Simulation summary

## LaYO₂H₂ (P-4m2, No. 115)
r²SCAN results
formation energy: -2.43 eV/atom

## CsCaH2F (P4/mmm)
HSE06 results
remark: doubtful: it includes the strain energy of another functional's geometry
formation energy: -1.49 eV/atom

## intermetallic HfZrSn (I4mm, No. 107)
r²SCAN results
formation energy: -0.40 eV/atom

## Cu₂ZnGeTe₃S (Cm, No. 8)
SevenNet-0 (machine-learned potential) results
formation energy: -0.26 eV/atom

## titanium vanadium cobalt phosphide TiVCo₂P₂ (P-4m2, No. 115)
PBEsol results
formation energy: -0.85 eV/atom

## HfThSi₂O₈ (I-4m2, No. 119)
PBEsol results
formation energy: -3.33 eV/atom

## lutetium scandium selenide LuScSe₂ (P4/mmm, No. 123)
r2SCAN+rVV10 results
formation energy: -1.83 eV/atom

## bridgmanite (MgSiO₃) (Pnma, No. 62)
HSE06 results
formation energy: -2.73 eV/atom
observed: formation enthalpy = -1445.1 kJ/mol (perovskite, 298.15 K)

## sodium lanthanum ruthenium hydride NaLaRuH₆ (F-43m, No. 216)
HSE06 results
remark: doubtful: it includes the strain energy of another functional's geometry
formation energy: -0.63 eV/atom

## RbNiPF₆ (P3, No. 143)
HSE06 results
formation energy: -2.41 eV/atom

## Rb2ScInI2Br4 (P-1)
LDA results
remark: doubtful: it includes the strain energy of another functional's geometry
formation energy: -1.68 eV/atom

## CdSbSe3 (R-3)
r2SCAN+D4 results
remark: doubtful: it includes the strain energy of another functional's geometry
formation energy: -0.30 eV/atom

## MoRhPt (I4mm)
r²SCAN results
formation energy: -0.27 eV/atom

## tantalum niobium molybdenum phosphide Ta₂NbMoP₄ (Pmm2, No. 25)
r²SCAN results
formation energy: -0.96 eV/atom

## intermetallic AgInAu₂Sn₂ (R3m, No. 160)
r²SCAN results
formation energy: -0.14 eV/atom

## intermetallic FeAu₅ (Cmmm, No. 65)
HSE06 results
formation energy: -0.04 eV/atom

## strontium lead tin oxide Sr₂PbSnO (P4/mmm, No. 123)
PBEsol results
formation energy: -1.24 eV/atom

## Au2ZnSiTe4 (I-42m)
PBEsol results
formation energy: -0.06 eV/atom

## calcium gold silicide CaAuSi₃ (I4mm, No. 107)
WC results
formation energy: -0.40 eV/atom

## Ga₄CO₄ (Cmc2₁, No. 36)
r2SCAN+D4 results
remark: doubtful: it includes the strain energy of another functional's geometry
formation energy: -1.55 eV/atom

## ZnInGaGeN₄ (Pm, No. 6)
PBEsol results
formation energy: -0.21 eV/atom

## Au2AgSi (R-3m)
PBEsol results
formation energy: 0.03 eV/atom

## rubidium cesium iridium oxide Rb₂CsIrO₆ (Fm-3m, No. 225)
LDA results
formation energy: -1.20 eV/atom

## sodium barium lanthanum bromide NaBaLaBr₆ (P3, No. 143)
HSE06 results
formation energy: -2.23 eV/atom